Simulation summary

P at a vacancy trap on the Si sublattice of niobium disilicide (NbSi2) [P6222, No. 180] was studied in r²SCAN+rVV10 on rescaled r²SCAN geometries (remark: not checked against measurements), where its base-10 logarithm of the number of vacancies per host atom needed to bind half of the phosphorus atoms at 100 °C equals -77.8, its base-10 logarithm of the number of vacancies per host atom needed to bind half of the phosphorus atoms at 400 °C equals -43.5 and its base-10 logarithm of the number of vacancies per host atom needed to bind half of the phosphorus atoms at 800 °C equals -27.6.

Within RPBE on rescaled r²SCAN geometries, P at a vacancy trap on the O sublattice of ruthenium dioxide (RuO2) [P42/mnm, No. 136] (remark: not checked against measurements; run without spin, though r2SCAN would give the crystal moments) is found to have a base-10 logarithm of the number of vacancies per host atom needed to bind half of the phosphorus atoms at 100 °C of -22.7, a base-10 logarithm of the number of vacancies per host atom needed to bind half of the phosphorus atoms at 400 °C of -12.7 and a base-10 logarithm of the number of vacancies per host atom needed to bind half of the phosphorus atoms at 800 °C of -8.0.